DFT results

Crystal; Space group; System; Theory; Isotropic ¹⁴N hyperfine coupling a [MHz]; Axial ¹⁴N hyperfine coupling b (A∥ = a + 2b) [MHz]; Quadrupole coupling eQVzz/h of ¹⁴N [MHz]; Field-gradient asymmetry η; Net spin on the atom (in its Voronoi cell) [electrons]; Net s spin on the atom (in its PAW sphere) [electrons]
wurtzite AlN; P6₃mc; complex of a hafnium substitutional on aluminum and a titanium substitutional on aluminum, charge 0, spin 1, about C1 symmetry, nucleus: N with 3 Al at 1.88 to 1.90 Å and 1 Hf at 2.09 Å, 4.8 Å from the atom with the most spin; DFT-HSE06; 3.08; 0.60; -0.82; 0.07; 0.027; 0.002